DFT results

C<sub>5</sub>H<sub>5</sub>AlBr<sub>3</sub>N in P2<sub>1</sub>/c
functional: r2SCAN+rVV10
mean electron effective mass: 12.00 electron masses

cesium gold tin selenide (CsAuSnSe<sub>3</sub>) in C2/m
functional: HSE06
calculated band gap: 1.88 eV

strontium calcium rhodium oxide (SrCa<sub>2</sub>RhO<sub>6</sub>) in P2<sub>1</sub>/c
functional: r²SCAN
net magnetic moment: 0.00 μB per atom

Sr4Mn3O8Cl2 in I4/mmm
functional: r2SCAN+U shifted to the HSE06 gap
refractive index at long wavelengths: 2.20
electronic permittivity: 4.82
refractive index at 589 nm: 2.44
birefringence at long wavelengths: 0.047
birefringence at 589 nm: 0.215
onset of direct absorption at 1 per μm: 2.26 eV

calcium gadolinium oxide (Ca<sub>2</sub>GdO<sub>3</sub>) in P-3m1
functional: r²SCAN
elastic constant (C11): 232 GPa
elastic constant (C12): 69.9 GPa
elastic constant (C13): 80.8 GPa
elastic constant (C33): 230 GPa
elastic constant (C44): 92.7 GPa
elastic constant (C14): 14.7 GPa

LaCu2O4 in I41/a
functional: r²SCAN
electron mass (in the ab plane): 1.8 m_e
electron mass (along c): 1.0 m_e

indium aluminum oxide (In<sub>3</sub>Al<sub>5</sub>O<sub>12</sub>) in Ia-3d
functional: r²SCAN
bulk over shear modulus: 1.94
longitudinal sound speed: 7.60 km/s
transverse sound speed: 4.20 km/s
mean sound speed: 4.68 km/s
Debye temperature: 639 K
minimum lattice thermal conductivity: 1.9 W/(m K)

intermetallic YScPdAg in P4mm
functional: r²SCAN
states at the Fermi level: 0.77 per eV per atom

CsCuGaF6 in Imma
functional: HSE06
sizes of the largest moments within atomic spheres (Cu): 0.83 μB

UFe2Si2 in I4/mmm
functional: r²SCAN
resistivity times mean free path along worst axis: 21.0 ×10⁻¹⁶ Ω m²
spin polarisation of current: 73 %

C<sub>16</sub>H<sub>17</sub>NO in P2<sub>1</sub>
functional: r2SCAN+rVV10
mean electron effective mass: 6.20 electron masses

aluminium arsenide in P4<sub>2</sub>/mnm
functional: r²SCAN
nearest neighbours (Al–As): 2.44 Å

cadmium iron iodide (CdFeI<sub>4</sub>) in I-4
functional: r2SCAN+U+rVV10
electron density of states mass: 6.1 m_e
effective density of conduction states at 300 K: 3.8e+20 per cm³
distance to the next conduction band of its spin: 0.12 eV
hole mass: 2.6 m_e
hole density of states mass: 5.0 m_e
effective density of valence states at 300 K: 2.8e+20 per cm³

sodium cobalt chromium oxide (Na<sub>3</sub>CoCr<sub>3</sub>O<sub>8</sub>) in R-3m
functional: r2SCAN+U
formation energy: -2.03 eV per atom

hafnium tantalum vanadium germanide (HfTaV<sub>2</sub>Ge<sub>2</sub>) in P4mm
functional: r²SCAN
shear modulus: 71.3 GPa
Young's modulus: 187 GPa
Poisson ratio: 0.31
density: 10.6 g/cm³
hydrostatic bulk modulus: 169 GPa
universal anisotropy index: 5.5

rhodium tin telluride (Rh<sub>4</sub>Sn<sub>3</sub>Te) in Pm
functional: r²SCAN
states at the Fermi level per eV per atom of its element (Rh 4d): 0.23
states at the Fermi level per eV per atom of its element (Sn 5s): 0.025
states at the Fermi level per eV per atom of its element (Sn 5p): 0.14
states at the Fermi level per eV per atom of its element (Te 5s): 0.035
states at the Fermi level per eV per atom of its element (Te 5p): 0.21